Relaxed structures from a DFT study of Ge on Si's site next to interstitial Cu in SiO2 (P3221)

They can include metastable forms and reference structures, such as a clean host or a free molecule. Learned potentials proposed many of the starting structures, and made any amorphous part.

A periodic cell (CuGeO96Si47, charge +2, net moment 1 μB), relaxed in HSE06:
145
Lattice="-12.4556 4.3147 0 -2.4911 -12.9442 0 7.4733 4.3147 10.9336" pbc="T T T"
Si -6.174 -10.671 0.017
Si -11.151 -2.059 0.001
Si -8.638 2.185 0
O -12.267 2.46 0.649
O -2.232 -6.097 0.655
O -7.153 -6.047 0.666
O -12.002 -5.911 0.675
O -9.745 -1.762 0.718
O -4.755 -1.835 0.662
O -7.245 2.456 0.732
O -4.753 -10.377 0.756
Cu 0.227 0.029 0.856
O -4.699 -6.828 1.135
O -12.219 -2.55 1.108
O -2.293 -2.635 1.057
O -7.253 -2.542 1.066
O -9.747 1.731 1.109
O -4.734 1.818 1.14
O -2.259 -11.064 1.197
O -9.606 -6.812 1.158
Si -1.189 -6.568 1.79
Si -11.022 -6.514 1.837
Si -6.136 -6.549 1.815
Si -8.656 -2.262 1.802
Si -3.708 -2.287 1.788
Si -11.139 1.997 1.816
Si -3.748 -10.763 1.923
Si -6.158 2.053 1.856
O -11.665 -7.881 2.405
O -6.667 -7.919 2.475
O -1.708 -7.931 2.492
O -9.147 -3.619 2.516
O -1.529 0.679 2.492
O -4.181 -3.594 2.575
O 0.783 -3.544 2.642
O 1.314 -0.871 2.609
O -6.598 0.687 2.577
O -3.47 -1.062 2.808
O -1.047 -5.411 2.908
O -8.493 -1.112 2.916
O -6.057 3.246 2.933
O -3.582 -9.665 3.045
O -10.947 -5.448 3.028
O -6.014 -5.426 2.967
Si -10.119 4.401 3.525
Si -7.591 -8.591 3.613
Si -7.578 -0.016 3.647
Si -2.563 -0.01 3.601
Si -2.592 -8.546 3.692
Si -10.03 -4.289 3.683
Si -5.121 -4.297 3.683
Si -0.167 -4.336 3.709
O -3.454 1.169 4.216
O -8.514 -7.481 4.329
O -8.562 1.076 4.304
O 1.436 1.186 4.261
O -3.518 -7.44 4.378
O -1.137 -3.264 4.407
O -11.004 -3.208 4.37
O -6.084 -3.205 4.369
O -9.299 3.537 4.576
O -1.697 -0.734 4.741
O -4.145 3.654 4.712
O -1.636 -9.257 4.772
O 0.796 -5.021 4.792
O -9.075 -4.947 4.803
O -4.179 -4.942 4.823
O -6.685 -0.69 4.804
Si -8.719 2.258 5.381
Si -3.689 2.268 5.388
Si 1.304 2.295 5.45
Si 1.302 -6.381 5.496
Si -8.635 -6.346 5.469
Si -3.658 -6.298 5.509
Si -6.197 -2.056 5.494
Si -1.243 -2.086 5.508
O -7.301 2.636 6.05
O -7.214 -6.125 6.196
O -2.224 -6.035 6.189
O -9.73 -1.799 6.201
O -4.764 -1.791 6.181
O 0.194 -1.81 6.17
O -2.315 2.504 6.184
O 2.713 2.513 6.195
O -4.838 1.736 6.389
O 2.699 -2.5 6.526
O 0.195 1.784 6.495
O -4.699 -6.785 6.642
O 0.243 -6.846 6.618
O -7.232 -2.516 6.645
O -2.303 -2.517 6.646
O -7.235 6.13 6.563
Si -6.231 2.07 7.121
Si -6.151 -6.597 7.301
Si -1.184 -6.558 7.307
Si -8.671 -2.266 7.314
Si 1.289 -2.264 7.269
Si -3.729 -2.219 7.332
Si -1.205 2.033 7.255
Si 3.803 2.041 7.289
O -6.823 0.723 7.786
O 3.328 -7.954 8.032
O -1.703 -7.929 7.971
O 0.827 -3.64 7.967
O -1.663 0.658 7.956
O 3.329 0.666 7.974
O -4.115 4.96 7.977
O -4.3 -3.518 8.118
O -5.997 3.149 8.298
O -1.051 -5.425 8.447
O -3.59 -1.065 8.443
O 1.442 -1.12 8.391
O -1.044 3.177 8.379
O -6.071 -5.464 8.468
O 3.897 -5.449 8.467
O 3.967 3.164 8.454
Si -7.66 0.086 8.996
Si -5.083 4.237 9.036
Si 2.385 -8.646 9.129
Si -0.094 -4.311 9.107
Si -2.587 0.012 9.108
Si 2.368 -0.004 9.087
Si -0.12 4.286 9.083
Si -5.118 -4.389 9.17
O 1.416 1.112 9.747
O -6.071 5.348 9.701
O -1.008 -3.2 9.827
O 3.891 -3.157 9.767
O -3.511 1.133 9.798
O -1.079 5.364 9.81
O 1.491 -7.56 9.894
O -6.149 -3.449 10.106
O -6.572 -0.489 10.078
O 0.859 -5.011 10.208
O -1.656 -0.687 10.221
O 3.291 -0.654 10.242
O -4.216 3.613 10.24
O 0.829 3.623 10.203
O -4.151 -5.066 10.255
O 5.863 3.597 10.266
Si 6.186 2.111 10.839
Si -1.11 -2.025 10.926
Si 3.793 -2.024 10.92
Ge -6.043 -1.86 10.899
Si 1.286 2.241 10.887

A periodic cell (CuGeO96Si47, charge +1), relaxed in HSE06:
145
Lattice="-12.4556 4.3147 0 -2.4911 -12.9442 0 7.4733 4.3147 10.9336" pbc="T T T"
Si -8.624 -6.381 0.018
Si -3.703 -6.322 0.002
Si -11.154 -2.089 0.014
O -4.761 -10.368 0.714
O -7.2 -6.092 0.707
O -2.257 -6.104 0.682
O -12.029 -5.904 0.717
O -9.738 -1.811 0.723
O -4.769 -1.803 0.686
Cu 0.196 0.008 0.679
O -12.29 2.39 0.706
O -7.266 2.503 0.724
O -2.263 -11.056 1.137
O -4.726 -6.825 1.142
O -2.324 -2.65 1.1
O -12.231 -2.532 1.129
O -7.247 -2.54 1.105
O -9.759 1.75 1.074
O -4.758 1.829 1.117
O -9.658 -6.869 1.165
Si -6.158 -6.574 1.84
Si -1.205 -6.575 1.812
Si -8.659 -2.273 1.829
Si -3.73 -2.282 1.817
Si -11.145 1.961 1.835
Si -6.181 2.063 1.836
Si -3.73 -10.788 1.859
Si -11.072 -6.555 1.859
O -11.73 -7.913 2.431
O -6.654 -7.951 2.513
O -1.695 -7.945 2.509
O -9.139 -3.635 2.543
O -6.636 0.692 2.546
O -1.632 0.728 2.5
O 0.834 -3.69 2.555
O -4.235 -3.598 2.575
O -1.076 -5.435 2.949
O -8.515 -1.11 2.936
O -3.5 -1.084 2.868
O 1.393 -1.106 2.86
O -6.059 3.229 2.943
O -3.591 -9.673 2.985
O -6.047 -5.444 2.986
O -10.935 -5.486 3.05
Si -7.592 -8.623 3.641
Si -7.584 -0.007 3.648
Si -2.582 0.004 3.608
Si -10.122 4.323 3.586
Si -2.606 -8.59 3.673
Si -0.127 -4.361 3.678
Si -10.027 -4.321 3.699
Si -5.145 -4.317 3.696
O -8.511 -7.505 4.348
O -8.541 1.095 4.333
O -3.513 1.117 4.289
O 1.393 1.098 4.304
O -3.53 -7.484 4.373
O -10.986 -3.231 4.393
O -6.1 -3.234 4.407
O -1.038 -3.221 4.353
O -1.645 -0.697 4.711
O -9.179 3.617 4.673
O -1.667 -9.321 4.757
O -9.068 -4.97 4.819
O -4.181 -4.979 4.808
O 0.808 -5.043 4.794
O -6.664 -0.696 4.779
O -4.167 3.618 4.754
Si -3.686 2.241 5.434
Si 1.286 2.242 5.448
Si -8.67 2.281 5.418
Si -8.631 -6.369 5.486
Si 1.315 -6.395 5.51
Si -3.665 -6.337 5.498
Si -6.188 -2.053 5.502
Si -1.167 -2.047 5.453
O 2.717 2.469 6.149
O -7.237 2.608 6.078
O -7.209 -6.138 6.203
O -2.228 -6.079 6.173
O -9.73 -1.799 6.238
O -4.743 -1.802 6.172
O 0.255 -1.769 6.152
O -2.288 2.494 6.188
O -4.787 1.721 6.49
O 0.246 -6.863 6.619
O -4.707 -6.824 6.63
O -2.238 -2.485 6.574
O 2.742 -2.478 6.564
O 0.211 1.782 6.556
O -7.23 6.112 6.582
O -7.228 -2.479 6.66
Si -6.199 2.053 7.18
Si -6.141 -6.583 7.317
Si -1.183 -6.571 7.299
Si -3.663 -2.25 7.28
Si 1.315 -2.237 7.276
Si -1.201 2.041 7.29
Si 3.792 2.04 7.272
Si -8.661 -2.255 7.353
O -6.808 0.712 7.831
O -1.683 -7.936 7.99
O -4.124 -3.629 7.988
O 0.818 -3.608 7.963
O -1.668 0.677 8.008
O 3.327 0.684 8.002
O -4.13 4.999 8.026
O 3.342 -7.949 8.06
O -5.989 3.148 8.341
O -6.026 -5.413 8.432
O -1.055 -5.41 8.409
O -3.552 -1.116 8.423
O 1.444 -1.099 8.411
O -1.059 3.206 8.397
O 3.913 3.213 8.381
O 3.907 -5.438 8.506
Si -7.666 0.108 9.048
Si 2.367 -8.666 9.12
Si -5.064 -4.308 9.095
Si -0.101 -4.307 9.09
Si -2.598 -0.019 9.127
Si 2.36 0.023 9.114
Si -5.077 4.239 9.079
Si -0.133 4.318 9.1
O 3.853 -3.105 9.748
O -6.038 -3.188 9.783
O -1.025 -3.219 9.832
O -3.546 1.073 9.832
O 1.405 1.144 9.765
O -6.088 5.289 9.78
O -1.072 5.442 9.778
O 1.469 -7.579 9.886
O 0.851 -5.024 10.175
O -1.672 -0.716 10.248
O -6.616 -0.39 10.187
O 5.789 3.504 10.224
O -4.166 3.585 10.23
O 0.782 3.645 10.246
O -4.183 -4.987 10.263
O 3.267 -0.622 10.285
Si 1.294 -6.365 10.932
Ge -6.056 -1.837 10.882
Si 6.185 2.087 10.899
Si 1.273 2.266 10.916
Si -1.194 6.566 10.92

A periodic cell (CuGeO96Si47, charge +2, net moment 1 μB), relaxed in DD-r2SCAN (41.7% exact exchange):
145
Lattice="-12.2604 4.2471 0 -2.4521 -12.7414 0 7.3562 4.2471 10.7833" pbc="T T T"
Si -6.062 -10.482 0.034
Si -8.437 -6.217 0.005
Si -10.963 -2.01 0.007
Si -8.488 2.168 0.006
O -6.998 -5.954 0.639
O -2.157 -6.003 0.627
O -4.632 -1.807 0.62
O -12.037 2.392 0.62
O -4.636 -10.19 0.731
O -11.778 -5.829 0.657
O -9.543 -1.742 0.679
O -7.078 2.412 0.684
Cu 0.22 0.021 0.855
O -2.216 -2.627 1.075
O -11.984 -2.515 1.133
O -7.088 -2.509 1.103
O -9.543 1.698 1.141
O -2.189 -10.875 1.22
O -9.412 -6.703 1.189
O -4.584 -6.725 1.166
O -4.608 1.778 1.177
Si -6.029 -6.474 1.806
Si -1.159 -6.493 1.777
Si -10.837 -6.433 1.829
Si -8.507 -2.259 1.788
Si -3.637 -2.285 1.766
Si -10.95 1.932 1.801
Si -6.048 1.99 1.837
Si -3.674 -10.594 1.912
O -1.699 -7.857 2.433
O -11.491 -7.796 2.357
O -6.583 -7.843 2.416
O -1.51 0.638 2.424
O -9.026 -3.614 2.456
O -4.15 -3.586 2.509
O -6.524 0.626 2.509
O 0.764 -3.543 2.593
O 1.272 -0.887 2.601
O -3.421 -1.093 2.808
O -1.053 -5.377 2.922
O -8.391 -1.147 2.929
O -5.989 3.15 2.935
O -10.803 -5.401 3.036
O -5.949 -5.389 2.982
O -3.552 -9.547 3.069
Si -2.531 -0.01 3.549
Si -9.982 4.331 3.489
Si -7.5 -8.464 3.572
Si -9.898 -4.227 3.647
Si -5.073 -4.234 3.648
Si -7.491 -0.023 3.606
Si -2.571 -8.41 3.659
Si -0.189 -4.276 3.678
O -3.412 1.183 4.118
O -8.405 -7.331 4.244
O -8.46 1.092 4.211
O 1.396 1.211 4.179
O -3.479 -7.275 4.291
O -1.145 -3.176 4.319
O -10.853 -3.121 4.29
O -6.018 -3.118 4.29
O -9.178 3.519 4.576
O -1.673 -0.676 4.713
O -4.105 3.626 4.693
O -1.625 -9.069 4.762
O 0.755 -4.909 4.792
O -8.954 -4.836 4.785
O -4.134 -4.819 4.806
O -6.605 -0.638 4.785
Si -8.571 2.234 5.32
Si -3.612 2.243 5.315
Si 1.295 -6.266 5.443
Si -8.482 -6.232 5.405
Si -3.581 -6.171 5.446
Si -6.087 -1.999 5.432
Si -1.206 -2.03 5.439
Si 1.305 2.281 5.39
O -7.138 2.577 5.941
O -7.047 -6.032 6.08
O -2.135 -5.936 6.078
O -9.529 -1.777 6.099
O -4.64 -1.756 6.067
O 0.245 -1.788 6.053
O -2.223 2.461 6.063
O 2.726 2.477 6.09
O -4.709 1.683 6.339
O 2.707 -2.478 6.49
O 0.247 1.748 6.458
O -7.067 6.021 6.524
O 0.29 -6.752 6.587
O -4.572 -6.677 6.598
O -7.065 -2.472 6.61
O -2.218 -2.47 6.598
Si -6.113 1.995 7.029
Si -6.034 -6.52 7.21
Si -1.153 -6.483 7.22
Si -8.516 -2.254 7.234
Si 1.283 -2.259 7.181
Si -3.657 -2.208 7.238
Si -1.171 1.97 7.164
Si 3.766 1.983 7.205
O -6.731 0.659 7.657
O -1.704 -7.851 7.83
O 0.785 -3.629 7.835
O -1.665 0.596 7.815
O 3.258 0.612 7.843
O -4.06 4.833 7.834
O 3.274 -7.875 7.909
O -4.249 -3.516 7.962
O -5.913 3.042 8.224
O 1.396 -1.147 8.322
O -1.055 3.076 8.313
O -6 -5.424 8.398
O -1.066 -5.385 8.381
O 3.813 -5.399 8.402
O -3.563 -1.097 8.382
O 3.899 3.07 8.391
Si -7.565 0.084 8.886
Si -5.019 4.158 8.913
Si 2.342 -8.52 9.025
Si -0.127 -4.247 8.995
Si -2.573 0.006 8.992
Si 2.305 -0.008 8.974
Si -0.148 4.212 8.966
Si -5.063 -4.321 9.052
O -6.001 5.285 9.523
O 3.802 -3.064 9.605
O 1.366 1.129 9.586
O -3.483 1.151 9.63
O -1.093 5.314 9.645
O 1.465 -7.41 9.745
O -1.023 -3.111 9.669
O -6.072 -3.358 9.949
O -6.498 -0.441 9.989
O 0.815 -4.897 10.117
O -1.647 -0.632 10.128
O -4.166 3.596 10.143
O 0.791 3.603 10.109
O -4.109 -4.951 10.161
O 3.217 -0.603 10.152
O 5.772 3.561 10.178
Si 6.105 2.066 10.696
Si 1.279 2.224 10.747
Si 3.743 -1.972 10.782
Ge -5.941 -1.807 10.766

A periodic cell (CuGeO96Si47, charge +1), relaxed in DD-r2SCAN (41.7% exact exchange):
145
Lattice="-12.2604 4.2471 0 -2.4521 -12.7414 0 7.3562 4.2471 10.7833" pbc="T T T"
Si -6.061 -10.491 0.018
Si -8.467 -6.259 0.023
Si -3.625 -6.201 0.015
Si -10.971 -2.039 0.017
O -4.651 -1.768 0.648
O -12.096 2.355 0.644
O -4.617 -10.227 0.663
O -7.027 -5.996 0.657
O -2.172 -5.99 0.651
O -11.762 -5.803 0.692
O -9.544 -1.784 0.679
O -7.097 2.445 0.69
O -2.159 -10.908 1.134
O -2.271 -2.656 1.136
O -7.089 -2.502 1.125
O -9.589 1.769 1.078
O -9.438 -6.76 1.202
O -4.599 -6.71 1.179
O -11.996 -2.513 1.151
O -4.622 1.806 1.168
Si -3.619 -10.676 1.821
Si -6.049 -6.497 1.821
Si -1.17 -6.492 1.796
Si -8.512 -2.261 1.805
Si -3.68 -2.28 1.808
Si -10.997 1.956 1.785
Si -6.063 2.004 1.83
Si -10.863 -6.471 1.854
O -6.572 -7.875 2.438
O -1.701 -7.858 2.44
O -11.543 -7.819 2.376
O -1.611 0.643 2.399
O -9.01 -3.621 2.479
O -4.234 -3.59 2.509
O 0.799 -3.636 2.484
O -6.539 0.634 2.497
O 1.317 -1.078 2.824
O -8.409 -1.131 2.933
O -3.47 -1.121 2.883
O -3.534 -9.597 2.978
O -6.002 -5.411 2.999
O -1.06 -5.388 2.951
O -5.996 3.143 2.952
O -10.776 -5.434 3.062
Si -2.549 0.001 3.542
Si -10.005 4.269 3.524
Si -7.497 -8.486 3.595
Si -2.598 -8.465 3.621
Si -0.133 -4.277 3.626
Si -7.498 -0.009 3.607
Si -5.115 -4.261 3.661
Si -9.886 -4.247 3.66
O -8.443 1.119 4.231
O -3.461 1.147 4.168
O 1.339 1.143 4.197
O -8.388 -7.339 4.261
O -3.519 -7.344 4.276
O -6.048 -3.155 4.336
O -10.828 -3.13 4.301
O -1.045 -3.132 4.261
O -9.09 3.599 4.645
O -1.661 -9.117 4.74
O -1.626 -0.632 4.681
O -4.119 3.602 4.728
O -4.149 -4.874 4.781
O 0.795 -4.907 4.764
O -8.942 -4.843 4.805
O -6.606 -0.651 4.77
Si -3.611 2.22 5.346
Si -8.536 2.27 5.339
Si 1.313 -6.26 5.439
Si -8.476 -6.241 5.422
Si -3.602 -6.229 5.422
Si -6.089 -2.001 5.444
Si -1.126 -1.982 5.373
Si 1.277 2.237 5.37
O -2.153 -5.991 6.048
O -4.628 -1.76 6.049
O 0.306 -1.739 6.031
O 2.724 2.428 6.018
O -7.089 2.565 5.954
O -7.048 -6.026 6.102
O -9.529 -1.773 6.138
O -2.209 2.451 6.07
O -4.675 1.67 6.408
O -2.15 -2.427 6.517
O 2.746 -2.449 6.517
O 0.258 1.756 6.504
O -7.068 6.014 6.536
O -4.587 -6.722 6.586
O 0.287 -6.746 6.564
O -7.065 -2.451 6.634
Si -6.093 1.986 7.065
Si -6.027 -6.495 7.233
Si -1.156 -6.49 7.197
Si -3.586 -2.22 7.169
Si 1.309 -2.23 7.181
Si -1.167 1.984 7.191
Si 3.74 1.975 7.164
Si -8.51 -2.243 7.276
O -6.727 0.657 7.688
O -1.68 -7.852 7.843
O -4.064 -3.607 7.815
O 0.784 -3.597 7.823
O -1.656 0.619 7.864
O 3.249 0.622 7.852
O -4.089 4.894 7.902
O 3.271 -7.865 7.951
O -5.909 3.045 8.247
O -1.067 -5.365 8.333
O -3.52 -1.137 8.347
O 1.393 -1.128 8.338
O -1.07 3.115 8.32
O 3.802 3.12 8.292
O -5.937 -5.351 8.367
O 3.833 -5.391 8.445
Si -7.555 0.103 8.934
Si 2.269 -8.54 8.997
Si -4.958 -4.236 8.961
Si -0.125 -4.245 8.972
Si -2.576 -0.021 9.006
Si 2.299 0.013 8.991
Si -5.034 4.162 8.958
Si -0.157 4.248 8.976
O -5.909 -3.095 9.636
O 3.786 -3.032 9.608
O 1.366 1.157 9.602
O -6.056 5.217 9.606
O -1.08 5.387 9.618
O 1.399 -7.431 9.728
O -1.035 -3.132 9.667
O -3.511 1.096 9.658
O -4.074 -4.86 10.133
O 0.817 -4.908 10.082
O -1.663 -0.666 10.149
O -6.498 -0.355 10.064
O 5.636 3.449 10.124
O -4.141 3.564 10.137
O 0.753 3.623 10.135
O 3.202 -0.582 10.175
Cu -7.309 -4.16 10.771
Ge -5.919 -1.768 10.77
Si 6.073 2.024 10.77
Si 1.267 2.249 10.767
Si -1.154 6.487 10.773

A periodic cell (CuGeO96Si47, charge +2, net moment 1 μB), relaxed in r2SCAN:
145
Lattice="-12.2978 4.2601 0 -2.4596 -12.7802 0 7.3787 4.2601 10.8319" pbc="T T T"
Si -6.067 -10.507 0.024
Si -8.459 -6.231 0.006
Si -10.985 -2.005 0.009
Si -8.497 2.191 0.006
O -6.996 -5.97 0.625
O -2.137 -6.015 0.6
O -11.774 -5.832 0.626
O -4.607 -1.808 0.601
O -12.026 2.403 0.583
O -4.603 -10.229 0.684
O -9.536 -1.741 0.657
O -7.058 2.444 0.657
Cu 0.303 0.021 0.863
O -2.177 -2.624 1.128
O -7.072 -2.524 1.14
O -9.418 -6.741 1.217
O -4.571 -6.75 1.192
O -11.99 -2.524 1.167
O -9.528 1.694 1.175
O -4.582 1.774 1.203
O -2.147 -10.921 1.278
Si -10.866 -6.463 1.837
Si -6.041 -6.504 1.817
Si -1.158 -6.522 1.782
Si -8.521 -2.275 1.799
Si -3.636 -2.301 1.785
Si -10.967 1.918 1.805
Si -6.05 1.988 1.84
Si -3.683 -10.647 1.914
O -11.541 -7.842 2.345
O -6.597 -7.896 2.414
O -1.705 -7.91 2.419
O -9.054 -3.653 2.445
O -1.543 0.626 2.439
O -4.156 -3.636 2.498
O -6.55 0.601 2.484
O 0.764 -3.601 2.561
O 1.255 -0.923 2.652
O -3.475 -1.115 2.867
O -5.991 -5.421 3.018
O -1.092 -5.411 2.957
O -8.441 -1.166 2.968
O -6.019 3.138 2.971
O -3.597 -9.581 3.081
O -10.863 -5.429 3.064
Si -10.024 4.347 3.514
Si -7.53 -8.491 3.593
Si -7.523 -0.018 3.616
Si -2.569 -0.007 3.584
Si -2.598 -8.434 3.664
Si -0.205 -4.289 3.686
Si -9.942 -4.237 3.659
Si -5.097 -4.247 3.664
O -3.469 1.2 4.137
O -8.456 -7.337 4.237
O -8.502 1.123 4.204
O 1.365 1.226 4.18
O -3.515 -7.275 4.277
O -1.165 -3.155 4.302
O -10.906 -3.107 4.283
O -6.051 -3.101 4.278
O -9.198 3.57 4.632
O -1.652 -9.075 4.8
O 0.749 -4.891 4.831
O -8.993 -4.826 4.826
O -6.624 -0.603 4.821
O -1.694 -0.643 4.773
O -4.126 3.668 4.751
O -4.159 -4.808 4.857
Si -8.586 2.253 5.35
Si -8.507 -6.243 5.426
Si -6.097 -1.988 5.449
Si -3.62 2.264 5.357
Si 1.307 2.297 5.413
Si 1.304 -6.269 5.463
Si -3.593 -6.186 5.469
Si -1.205 -2.025 5.462
O -7.131 2.591 5.96
O -7.046 -6.04 6.082
O -2.124 -5.952 6.088
O -9.534 -1.757 6.103
O 0.271 -1.783 6.056
O -4.626 -1.746 6.071
O -2.196 2.485 6.071
O 2.761 2.495 6.076
O -4.69 1.686 6.422
O 2.741 -2.497 6.54
O 0.279 1.743 6.522
O 0.315 -6.781 6.632
O -4.568 -6.725 6.642
O -2.198 -2.499 6.646
O -7.065 6.024 6.574
O -7.062 -2.485 6.651
Si -6.128 1.99 7.081
Si -6.053 -6.56 7.237
Si 1.291 -2.276 7.213
Si -1.167 1.968 7.204
Si 3.776 1.979 7.226
Si -1.151 -6.517 7.252
Si -8.537 -2.269 7.26
Si -3.661 -2.227 7.267
O -6.757 0.626 7.679
O -1.706 -7.91 7.844
O 0.78 -3.668 7.847
O -1.677 0.571 7.833
O 3.252 0.588 7.845
O -4.095 4.814 7.843
O -9.024 -3.669 7.904
O -4.268 -3.56 7.967
O -5.969 3.027 8.31
O -1.089 -5.424 8.442
O 1.375 -1.168 8.383
O -3.593 -1.123 8.442
O -1.079 3.068 8.384
O 3.87 3.069 8.431
O -6.036 -5.471 8.452
O 3.812 -5.443 8.467
Si -7.606 0.081 8.93
Si 2.327 -8.546 9.048
Si -0.139 -4.262 9.035
Si -2.593 0.004 9.037
Si 2.298 -0.007 9.012
Si -5.053 4.167 8.964
Si -0.153 4.224 9.012
Si -5.091 -4.342 9.087
O 3.779 -3.059 9.625
O 1.35 1.149 9.612
O -6.046 5.31 9.564
O 1.434 -7.412 9.745
O -1.053 -3.107 9.689
O -3.519 1.167 9.656
O -1.107 5.355 9.667
O -6.133 -3.352 9.957
O -6.528 -0.392 10.076
O -4.131 -4.935 10.233
O 0.816 -4.879 10.186
O -1.655 -0.608 10.199
O 3.227 -0.577 10.212
O -4.173 3.636 10.211
O 0.796 3.642 10.183
O 5.767 3.587 10.222
Si 6.129 2.094 10.748
Si 3.758 -1.967 10.827
Ge -5.95 -1.795 10.813
Si 1.298 2.24 10.801

A periodic cell (CuGeO96Si47, charge +1), relaxed in r2SCAN:
145
Lattice="-12.2978 4.2601 0 -2.4596 -12.7802 0 7.3787 4.2601 10.8319" pbc="T T T"
Si -8.505 -6.265 0.012
Si -10.996 -2.03 0.008
O -4.626 -10.213 0.637
O -7.043 -6.012 0.639
O -2.166 -6.006 0.617
O -4.628 -1.771 0.613
O -7.09 2.501 0.641
O -11.812 -5.843 0.651
O -9.543 -1.783 0.653
O -12.048 2.37 0.658
Cu 0.309 0.001 0.831
O -9.541 1.703 1.127
O -2.166 -10.923 1.204
O -9.47 -6.794 1.206
O -4.6 -6.755 1.179
O -2.208 -2.618 1.154
O -12.011 -2.516 1.168
O -7.077 -2.513 1.157
O -4.619 1.79 1.165
Si -3.682 -10.674 1.842
Si -10.92 -6.508 1.841
Si -6.065 -6.528 1.819
Si -1.179 -6.527 1.788
Si -8.531 -2.279 1.812
Si -3.662 -2.29 1.795
Si -10.962 1.881 1.832
Si -6.083 2.007 1.808
O -11.594 -7.881 2.366
O -6.593 -7.923 2.433
O -1.708 -7.919 2.418
O -6.591 0.615 2.443
O -1.66 0.662 2.419
O -9.048 -3.663 2.459
O -4.204 -3.638 2.473
O -11.491 0.523 2.473
O 1.363 -1.176 2.92
O -3.519 -1.135 2.913
O -3.608 -9.601 3.019
O -6.02 -5.436 3.011
O -1.115 -5.431 2.979
O -8.46 -1.156 2.972
O -6.029 3.126 2.971
O -10.858 -5.463 3.065
Si -7.536 -8.517 3.606
Si -2.614 -8.481 3.634
Si -0.167 -4.312 3.643
Si -7.527 -0.005 3.607
Si -2.603 0.004 3.58
Si -10.011 4.262 3.572
Si -9.947 -4.266 3.658
Si -5.115 -4.265 3.651
O -8.457 -7.356 4.243
O -1.073 -3.118 4.235
O -8.479 1.142 4.229
O 1.333 1.129 4.216
O -3.534 1.157 4.199
O -3.53 -7.327 4.268
O -10.899 -3.127 4.283
O -6.062 -3.129 4.29
O -1.656 -0.615 4.728
O -9.062 3.651 4.715
O -1.671 -9.14 4.763
O 0.759 -4.907 4.818
O -8.998 -4.847 4.827
O -4.152 -4.844 4.815
O -6.596 -0.609 4.781
O -4.146 3.641 4.775
Si -8.507 -6.26 5.429
Si -3.598 -6.221 5.443
Si -6.085 -1.99 5.438
Si -1.136 -1.991 5.395
Si -3.617 2.249 5.39
Si 1.294 2.244 5.399
Si -8.532 2.277 5.379
Si 1.315 -6.28 5.457
O -4.607 -1.768 6.049
O 0.325 -1.739 6.025
O 2.763 2.458 6.027
O -7.064 2.559 5.983
O -7.044 -6.047 6.07
O -2.125 -5.989 6.054
O -9.532 -1.759 6.112
O -2.169 2.478 6.055
O -4.633 1.696 6.519
O 0.318 -6.792 6.619
O -4.575 -6.747 6.619
O -7.061 -2.458 6.639
O -2.135 -2.475 6.567
O 2.778 -2.467 6.564
O 0.293 1.749 6.564
O -7.062 6.014 6.583
Si -6.09 1.986 7.136
Si -6.047 -6.536 7.237
Si -1.15 -6.524 7.229
Si -3.597 -2.262 7.208
Si 1.313 -2.243 7.205
Si -1.162 1.983 7.219
Si 3.766 1.983 7.203
Si -8.526 -2.255 7.274
O -6.719 0.623 7.726
O -1.69 -7.911 7.846
O -4.097 -3.663 7.848
O 0.773 -3.631 7.828
O -9.015 -3.653 7.916
O -1.677 0.596 7.865
O 3.25 0.607 7.864
O -4.104 4.856 7.873
O -5.971 3.05 8.344
O -6.004 -5.407 8.403
O -1.092 -5.405 8.393
O -3.551 -1.167 8.4
O 1.368 -1.14 8.383
O -1.1 3.107 8.38
O 3.824 3.116 8.361
O 3.819 -5.415 8.468
Si 2.308 -8.55 9.032
Si -5.049 -4.256 9.001
Si -0.15 -4.248 9.003
Si -2.604 -0.019 9.037
Si 2.286 0.02 9.024
Si -7.604 0.102 8.968
Si -5.048 4.19 8.995
Si -0.169 4.261 9.011
O -6.019 -3.082 9.598
O 3.757 -3.013 9.599
O 1.337 1.181 9.619
O -6.042 5.299 9.628
O -1.1 5.432 9.623
O 1.403 -7.41 9.714
O -1.079 -3.112 9.668
O -3.553 1.12 9.67
O -4.175 -4.86 10.224
O 0.798 -4.873 10.151
O -1.678 -0.628 10.212
O 3.196 -0.553 10.235
O -6.58 -0.325 10.165
O 5.693 3.541 10.194
O -4.137 3.618 10.196
O 0.749 3.666 10.202
Si 1.293 -6.243 10.824
Si 3.736 -1.952 10.828
Ge -5.97 -1.796 10.77
Si 6.135 2.109 10.801
Si 1.279 2.269 10.813
Si -1.156 6.519 10.811
